First-principles data

interstitial H near the interface of SiO2 on the polar faces of Al0.25Ga0.75N, 3.6 Å inside the amorphous SiO2 from interface 2, where it meets the N face (000-1) of Al0.25Ga0.75N, charge +1 geometry bonded to 1 O, charge -1 geometry bonded to 1 Ga | HSE06 (remark: one site in one model; includes a wider rearrangement of the stack; this method missed its lab check) | defect transition level (+1/-1) above E_V of Al0.25Ga0.75N: 3.38 eV | CTL (+1/-1) depth below the Al0.25Ga0.75N CBM: 0.34 eV | E(+1/-1) − E_V, with E_V of amorphous SiO2: 4.22 eV | conduction band minimum of amorphous SiO2 minus the (+1/-1) charge transition level: 3.25 eV
Ga vacancy near the interface of Si3N4 on polar Al0.25Ga0.75N, site in Al0.25Ga0.75N, distance to interface 1 = 3.2 Å, Al0.25Ga0.75N(0001) metal face next to Si3N4 | r2SCAN (remark: one site in one model; a metastable level in HSE06; the defect moves or rebonds away from this site; includes a wider rearrangement of the stack; a broken-symmetry spin state; the same calculation in HSE06 missed its lab check) | defect transition level (+2/+1) above E_V of Al0.25Ga0.75N: 0.41 eV
near-interface interstitial O atom in the Al2O3-on-Al0.25Ga0.75N(0001) stack, 0.9 Å into the amorphous Al2O3 from interface 1, the Ga face, (0001), of Al0.25Ga0.75N against Al2O3, bonded to 3 Al at charge +1, bonded to 3 Al at charge -2 | HSE06 (remark: one site in one model; the glass itself may hold the carrier; the defect moves or rebonds away from this site; its depth differs with its charge; this method missed its lab check) | defect transition level (+1/0) above E_V of Al0.25Ga0.75N: 0.73 eV | CTL (+1/0) depth below the Al0.25Ga0.75N CBM: 2.99 eV | E(+1/0) − E_V, with E_V of amorphous Al2O3: 1.03 eV | conduction band minimum of amorphous Al2O3 minus the (+1/0) charge transition level: 4.41 eV